Computed values

crystal, symmetry, system, theory, remark, substitutional energy [eV]
hcp Li, P63/mmc, "Ga substituting for Li, 1 in 36", PBE, -, -0.84
Hf2Sn2Se3S5, P1, "P substituting for S (site 1 of 5), 1 in 10", PET-OMat-S (machine-learned potential), doubtful: it includes the strain energy of another functional's geometry, 2.54
InGaMgO4, R3m, "Sb substituting for Mg, 1 in 4", PBE, doubtful, 5.50
TiSn2Se6, P-3m1, "substitutional Bi impurity at the Sn site, 1 in 8", PET-OMat-S (machine-learned potential), doubtful: it includes the strain energy of another functional's geometry, 0.95
c-elemental silicon, -, "substitutional Al, 1 in 32", PBE, -, 0.81
ScCu2, I4/mmm, "substitutional Pt impurity at the Cu site, 1 in 18", r2SCAN, doubtful: it includes the strain energy of another functional's geometry, -1.75
MoZn7, Fm-3m, "substitutional Al impurity at the Zn site (next to 12 Zn), 1 in 28", PBE, doubtful: it includes the strain energy of another functional's geometry, 0.09
LiMnNbO4, P4322, "F substituting for O (site 1 of 2), 1 in 16", PBE, -, 1.00
RhPtO4, P3m1, "substitutional N impurity at the O site (site 2 of 4), 1 in 16", SevenNet-l3i5 (machine-learned potential), doubtful: it includes the strain energy of another functional's geometry, 2.97
CoNiAl2, P4/mmm, "substitutional Ru impurity at the Co site, 1 in 8", PBEsol, -, -0.20
MgZnO2, R-3m, "substitutional Bi impurity at the Zn site, 1 in 8", optB86b-vdW, doubtful: it includes the strain energy of another functional's geometry, 4.00
TaNbC2, P3m1, "substitutional Mo impurity at the Ta site, 1 in 9", r2SCAN, doubtful: it includes the strain energy of another functional's geometry, 0.15
Ge3SiO8, P2/m, "In substituting for Si, 1 in 4", PBE, -, 5.15
Ga3NPAs, P3m1, "substitutional S impurity at the As site, 1 in 4", PBEsol, -, -0.84
Heusler TiRu2Al, -, "substitutional Li impurity at the Ru site, 1 in 16", PET-OMAD-S (machine-learned potential), -, 1.26
WMo3Se6Te2, P3m1, "substitutional Bi impurity at the Te site (site 1 of 2), 1 in 6", PBE, doubtful: it includes the strain energy of another functional's geometry, 1.31
Sn2SSe3, P2/m, "substitutional Br impurity at the S site, 1 in 4", optB88-vdW, doubtful: it includes the strain energy of another functional's geometry, -0.52
GeSb2STe3, R3m, "substitutional Bi impurity at the Ge site, 1 in 4", rVV10, -, 0.26
Sc5InN6, C2/m, "Si substituting for N (next to 1 In and 5 Sc), 1 in 12", r2SCAN, doubtful: it includes the strain energy of another functional's geometry, 7.03
GeSi2N4, R3m, "substitutional Sb impurity at the Ge site (4-fold site), 1 in 4", PET-OMAD-S (machine-learned potential), -, 2.78
PbCdSSe, R3m, "substitutional Sb impurity at the Pb site, 1 in 7", PBE, doubtful: it includes the strain energy of another functional's geometry, 1.16
C15 HfZn2, -, "substitutional W impurity at the Hf site, 1 in 8", PBEsol, -, 0.93
Cd2HgS3, P3m1, "In substituting for Hg (site 2 of 2), 1 in 6", MACE-MPA-0 (machine-learned potential), -, -0.83
zinc-blende gallium mononitride, -, "substitutional Ge impurity at the Ga site, 1 in 16", PBE, doubtful: it includes the strain energy of another functional's geometry, 1.60